First-principles data

Ag2Y6C in No. 14 by DFT-r2SCAN → average atomic basin volume of yttrium from Bader analysis 20.2 Å³, average atomic basin volume of silver from Bader analysis 42.6 Å³, average atomic basin volume of carbon from Bader analysis 19.9 Å³